{"formula": "monoclinic hafnium(IV) oxide", "case": "Ir at an interstitial site, charge -1, atom: Hf with 7 O at 2.05 to 2.37 Å and 1 Ir at 2.63 Å, 2.6 Å from the defect", "xc": "r2SCAN ΔSCF", "remark": "such values missed their lab check, which had only other elements; the frozen core may make Hf's shifts 10 to 20% too large; less sure, as charge may have moved towards the hole", "ΔBE(Hf 4f) vs. defect-free bulk [eV]": -0.76, "core-hole screening component of the hafnium 4f XPS chemical shift vs. the defect-free crystal [eV]": -0.32}